First-principles data

When SrBi$_{2}$F$_{11}$ [#72] is calculated with r²SCAN, the minimum bismuth–fluorine bond distance d$_{min}$ is 2.06 Å and the minimum strontium–fluorine bond distance d$_{min}$ is 2.49 Å.
When WCoP [Pnma] is calculated with r²SCAN, the minimum cobalt–phosphorus bond distance d$_{min}$ is 2.16 Å and the minimum tungsten–phosphorus bond distance d$_{min}$ is 2.36 Å.
When VMoO5 [P4/n] is calculated with r2SCAN+U+rVV10, the minimum vanadium–oxygen bond distance d$_{min}$ is 1.61 Å and the minimum molybdenum–oxygen bond distance d$_{min}$ is 1.76 Å.
We ran r²SCAN on Rb$_{2}$Os$_{3}$O$_{5}$Cl$_{7}$ [#15] and found that its minimum osmium–oxygen bond distance d$_{min}$ is 1.84 Å, its minimum osmium–chlorine bond distance d$_{min}$ is 2.37 Å and its minimum rubidium–chlorine bond distance d$_{min}$ is 3.15 Å.
We ran r²SCAN on chromium nitride [#63] and found that its minimum chromium–nitrogen bond distance d$_{min}$ is 2.06 Å.
We ran r²SCAN on YCuOSe [#129] and found that its minimum yttrium–oxygen bond distance d$_{min}$ is 2.23 Å and its minimum copper–selenium bond distance d$_{min}$ is 2.50 Å.
We ran r2SCAN+rVV10 on CaCe$_{2}$Br$_{6}$ [#12] and found that its minimum calcium–bromine bond distance d$_{min}$ is 2.88 Å and its minimum cerium–bromine bond distance d$_{min}$ is 3.02 Å.
When stannite-type CFTSe is calculated with r²SCAN, the minimum copper–selenium bond distance d$_{min}$ is 2.41 Å, the minimum iron–selenium bond distance d$_{min}$ is 2.44 Å and the minimum tin–selenium bond distance d$_{min}$ is 2.60 Å.
We ran r2SCAN+U on Mn2In2O7 [Fd-3m] and found that its minimum manganese–oxygen bond distance d$_{min}$ is 1.89 Å and its minimum indium–oxygen bond distance d$_{min}$ is 2.11 Å.
We ran r²SCAN on Ba$_{2}$ZnF$_{6}$ [#139] and found that its minimum zinc–fluorine bond distance d$_{min}$ is 1.94 Å and its minimum barium–fluorine bond distance d$_{min}$ is 2.60 Å.
We ran r2SCAN+rVV10 on MgAl$_{2}$Se$_{4}$ [#166] and found that its minimum aluminum–selenium bond distance d$_{min}$ is 2.29 Å and its minimum magnesium–selenium bond distance d$_{min}$ is 2.66 Å.
When MnSb2O4 [P42/mbc] is calculated with r2SCAN+U, the minimum antimony–oxygen bond distance d$_{min}$ is 1.94 Å and the minimum manganese–oxygen bond distance d$_{min}$ is 2.15 Å.